DFT results

Compound & Space group & System & Functional & Result & expt. \\
\hline
Mg3CdTe2S2 & Cmm2 & - & rSCAN & cell volume per atom 28.2 Å³/atom & - \\
SrHfO3 & Cmcm & -1% biaxial strain in the (001) plane & TPSSh & theoretical E_gap 4.90 eV & unstrained SrHfO3 (cubic perovskite, Pm-3m): band gap 6.1 eV \\